When the (001) surface of CoTeO3 [Pnma] (10.5 Å film) is calculated with HISS (remark: not the ground state; doubtful: it includes the strain energy of another functional's geometry), the surface energy is 0.48 J/m².
We ran PBEsol on Pb₃SSe₂(0 1 0) [P2₁/m] (8.5 Å thick film) and found that its surface energy is 0.36 J/m².